Simulation summary

According to r2SCAN on HSE06 geometries, a Zr-on-Al substitution in wurtzite AlN [P63mc, no. 186] (charge -1, spin 1, about C3v symmetry, nucleus: N with 3 Al at 1.83 to 1.86 Å and 1 Zr at 2.14 Å, 2.14 Å from the atom with the most spin, mean of 3 alike) has a C_Q(¹⁴N) of -0.75 MHz and a site spin magnetisation (Voronoi-cell integration) of 0.080 electrons.
At the hybrid DFT (HSE06) level, a defect pair of a C-on-B substitution and a Mg-on-B substitution in hexagonal BN (at the measured lattice, charge +1, spin 1/2, about C1 symmetry, nucleus: N with 3 B at 1.45 to 1.46 Å, 2.41 Å from the atom with the most spin) (remark: the sign means little, as η is near 1) shows a C_Q(¹⁴N) of 0.25 MHz and an electric field gradient asymmetry parameter of 0.95.
At the DD-PBE0 on HSE06 geometries level, a Pt interstitial in wurtzite GaN (charge +3, spin 1/2, about C1 symmetry, nucleus: N with 4 Ga at 1.96 to 2.03 Å and 1 Pt at 2.39 Å, 2.39 Å from the atom with the most spin) (remark: this charge is never the stable one; the sign means little, as η is near 1) shows a C_Q(¹⁴N) of 1.32 MHz.